Simulation summary

1. NaSbF4 in P21/c: r2SCAN+rVV10 exfoliation energy 26.7 meV/Å², exfoliation energy 50 meV/atom, exfoliation energy without relaxing the layer 32.4 meV/Å²
2. UOIBr in Pc: r2SCAN+rVV10 exfoliation energy 15.8 meV/Å², exfoliation energy 53 meV/atom, layer step in vacuum level 0.16 eV, layer net moment 2 μB per formula unit
3. SnGeTe3 in P-31m: r2SCAN+rVV10 exfoliation energy 20.1 meV/Å², exfoliation energy 89 meV/atom, exfoliation energy from a better stacking 20.6 meV/Å², layer states at Fermi level 0.39 per eV per atom, layer work function 4.96 eV
4. InSnBF6 in C2: r2SCAN+rVV10 exfoliation energy 8.7 meV/Å², exfoliation energy 26 meV/atom, exfoliation energy without relaxing the layer 12.1 meV/Å², layer step in vacuum level 1.21 eV, layer thickness between outermost nuclei 4.02 Å
5. Ca(PF6)2 in P-4m2: r2SCAN+rVV10 exfoliation energy 10.0 meV/Å², exfoliation energy 17 meV/atom, layer ionisation energy 10.89 eV, layer electron affinity 1.79 eV
6. C22H24Er2O16 in P-1: r2SCAN+rVV10 (remark: 4f levels left out) exfoliation energy 21.8 meV/Å², exfoliation energy 22 meV/atom, exfoliation energy without relaxing the layer 28.7 meV/Å², layer ionisation energy 6.45 eV, layer electron affinity 2.50 eV
7. Ba4Se3 in R-3m: r2SCAN+rVV10 exfoliation energy 51.1 meV/Å², exfoliation energy 137 meV/atom, layer states at Fermi level 0.58 per eV per atom, layer work function 3.21 eV, layer thickness between outermost nuclei 11.50 Å
8. PdSbSe4 in C2/m: r2SCAN+rVV10 exfoliation energy 21.4 meV/Å², exfoliation energy 86 meV/atom, exfoliation energy from a better stacking 23.6 meV/Å², layer states at Fermi level 0.45 per eV per atom, layer work function 5.09 eV